| compound | case | functional | remark | defect-induced change in the 1s binding energy of one oxygen atom 0.7 Å from the center of the defect (initial-state model, relative to the perfect crystal) [eV] | defect-induced change in the 1s binding energy of one oxygen atom 2.1 Å from the center of the defect (initial-state model, relative to the perfect crystal) [eV] | defect-induced change in the 1s binding energy of one oxygen atom 2.4 Å from the center of the defect (initial-state model, relative to the perfect crystal) [eV] | defect-induced change in the 1s binding energy of one oxygen atom 2.5 Å from the center of the defect (initial-state model, relative to the perfect crystal) [eV] | defect-induced change in the 1s binding energy of one oxygen atom 2.7 Å from the center of the defect (initial-state model, relative to the perfect crystal) [eV] | defect-induced change in the 1s binding energy of one oxygen atom 2.9 Å from the center of the defect (initial-state model, relative to the perfect crystal) [eV] |
|---|---|---|---|---|---|---|---|---|---|
| alpha-quartz SiO2 | Mg–C defect pair (Mg_Si–C_Si), q = -2 | r²SCAN | such values missed their lab check | -3.07 | -1.61 | -3.99 | -1.55 | -1.44 | -3.99 |